Formula; Case; Theory; Remark; Loss of lattice thermal conductivity (LTC) at 300 K [%]; 1/κ_defective − 1/κ_pristine at 300 K [m K/kW]
GaN; Mg interstitial (Mgᵢ), charge state +2, free-carrier scattering neglected, defect concentration 1 × 10²⁰ cm⁻³, directionally averaged; PBEsol (partly with r2SCAN force constants) + T-matrix and Boltzmann transport; "the same calculation in r2SCAN missed its lab check on dopants that give free carriers; the defect's scattering is probably a little low"; 49; 4.2